At the r2SCAN+rVV10 level, LuAP perovskite shows a formation energy from the elements of -3.68 eV/atom.